Formula  Space group  Case  Functional  Remark  Result  lab value
MnB2O4  P21/c  -  r²SCAN+U  -  energy of formation -2.51 eV/atom  -
Au8Zn2Sb  R-3c  (10-11) surface  r2SCAN  -  surface energy 0.65 J/m2  -
Cs₂MgCl₄  I4/mmm  -  r2SCAN  -  density 3.25 g/cm³; energy above competing phases -4 meV/atom; cohesive energy 3.46 eV/atom  -
YZrF7  P21  -  r2SCAN  -  shear modulus 32 GPa; Young's modulus 79 GPa  -
AgAs2  P21/c  -  HSE06  -  theoretical least direct gap 1.20 eV; theoretical band gap with spin-orbit coupling 0.95 eV  -
PtGeSb  P2/m  -  r2SCAN  -  volume 21.3 Å³/atom  -
SrRh2Ge2  I4/mmm  -  r2SCAN  -  volume 19.1 Å³/atom  -
Mg₃WO₆  P2₁/c  -  r2SCAN  -  density 5.74 g/cm³; energy above competing phases 62 meV/atom; cohesive energy 5.73 eV/atom  -
HfTaSe  P4/nmm  (001) surface  rVV10  -  surface energy 0.30 J/m2  -
Pt2Sb3Te  P-3m1  -  r²SCAN+rVV10  -  volume 23.9 Å³/atom  -
MnOs3  Pmmm  -  r2SCAN  -  net moment 0.00 μB/atom  -
Zr2AuIn  P4/mmm  -  r2SCAN  -  net moment 0.00 μB/atom  -
V₇In  I4/mmm  -  PBEsol  -  net moment 0.00 μB/atom  -
KErW2O8  C2/c  -  HSE06  4f levels left out  theoretical least direct gap 5.15 eV; theoretical band gap with spin-orbit coupling 5.08 eV  -
Ge₂P₂Se₅  P3̄m1  -  HSE06+D3  -  energy of formation -0.03 eV/atom  -
cubic InN  -  fluorine interstitial defect  r2SCAN  -  binding energy of one added F atom 0.93 eV; volume that one added F atom takes up 8.0 Å³; change of the cell's net moment with one F atom added 0.00 μB  -
MgZnSnO₄  P4₁22  -  r²SCAN+rVV10  -  density 5.69 g/cm³; energy above competing phases -19 meV/atom; cohesive energy 4.82 eV/atom  -
ordered In₀.₅Ga₁.₅O₃  Cm  -  r2SCAN  -  volume 11.4 Å³/atom  -
LaSc₂O₄  Cmcm  -  r²SCAN+rVV10  -  volume 12.6 Å³/atom  -
UNi2Ge2  I4/mmm  -  r²SCAN+rVV10  -  largest atomic moment 2.32 μB; magnetisation 0.00 T; size of the spin polarisation at Fermi level 0.00 %; lead of parallel spins over the best other order -109 meV per magnetic atom  -
Nd₄AsTe₃  Cmmm  -  r²SCAN+rVV10  4f moments left out  net moment 0.00 μB/atom  -
GaSi₃C₃N  Pm  sulfur interstitial defect  r2SCAN  with the framework broken  binding energy of one added S atom -6.64 eV  -
NiSi  Pmmn  -  r2SCAN  -  energy of formation -0.41 eV/atom  NiSi (Pnma): formation enthalpy -20.6 kcal/mol (298 K)
LaCoSi₃  I4mm  -  r²SCAN+rVV10  -  energy of formation -0.64 eV/atom  -